We ran PBEsol on B19 CdAu and found that its resistivity ρ at 300 K is 6 μΩ-cm. We ran PBEsol on Au2Ga2Sn [P-3m1, no. 164] and found that its resistivity ρ at 300 K is 19 μΩ-cm. When NiCo2Sn2 [P3m1] is calculated with r²SCAN, the resistivity ρ at 300 K is 20 μΩ-cm. When Ag2AuIn [P4/mmm, no. 123] is calculated with r²SCAN, the resistivity ρ at 300 K is 7 μΩ-cm.